crystal; space group; theory; remark; magnetization M [Bohr magnetons per atom]
rhombohedral RbEuS₂; R3̄m; r²SCAN+rVV10; the magnetic order is undecided; 1.50
orthorhombic RbNbTeO₆; Imma; r²SCAN+rVV10; -; 0.00
hexagonal HfTi₂; P6/mmm; DFT-r2SCAN; -; 0.00
BaPb2F6; P-62m; PBE0; -; 0.00
orthorhombic MgMnO₃; Pnma; DFT-PBE; -; 0.00
orthorhombic CuNiS₆; Pnn2; r²SCAN+rVV10; -; 0.00
monoclinic HgAs₂; C2/m; rev-vdW-DF2; -; 0.00
tetragonal Na₄UO₅; I4/m; r²SCAN+rVV10; -; 0.00
orthorhombic MnPO₄ (manganese(III) phosphate); C222₁; r²SCAN+rVV10; -; 0.00
tetragonal Ca₂Fe₇Ge₅; I4/mmm; DFT-PBEsol; -; 0.34
tetragonal Sr₂NiRhO₆; I4/m; DFT-r2SCAN; -; 0.00
monoclinic Rb₂TaSbO₆; C2/m; DFT-PBEsol; -; 0.00
hexagonal SiB₄CO₆; P6₃mc; DFT-r2SCAN; -; 0.00
Ta3Nb2ReRu4; R-3m; DFT-PBE; -; 0.00
monoclinic Mg₃H(BH₄)₅; Cc; DFT-r2SCAN; -; 0.00
monoclinic Mn₂Se₂O₇; C2; r²SCAN+U+rVV10; -; 0.00
UBiPo; I4/mmm; r²SCAN+rVV10; -; 0.00
orthorhombic Pb₄SeBr₆; Imm2; r²SCAN+rVV10; -; 0.00
CsCaCl3; R-3; r²SCAN+rVV10; -; 0.00
tetragonal CsMnF₄; P4/mbm; r²SCAN+U+rVV10; -; 0.00
tetragonal YAu₂Ge₂; P4/nmm; DFT-r2SCAN; -; 0.00
Y2NiSi3; P6/mmm; DFT-r2SCAN; -; 0.00
orthorhombic MgMnF₄; Cmc2₁; DFT-PBE; -; 0.00
Co2NbSi; Fm-3m; DFT-r2SCAN; -; 0.73
monoclinic ZnBeSi₂O₆; C2; DFT-r2SCAN; -; 0.00
rhombohedral SrB₂S₄; R3̄; DFT-r2SCAN; -; 0.00
Nb3Zn; Pm-3n; DFT-r2SCAN; -; 0.00
monoclinic V₂F₅; C2; r²SCAN+U+rVV10; the magnetic order is undecided; 0.71
monoclinic OsGe₂ (osmium digermanide); C2/m; DFT-r2SCAN; -; 0.00
MnH2P2O5; C2; r²SCAN+U; -; 0.00
tetragonal Sr₂HfGeO₆; I4/m; DFT-r2SCAN; -; 0.00
hexagonal Ti₂Ta₃Pt₃; P6₃/mcm; DFT-r2SCAN; the magnetic order is undecided; 0.20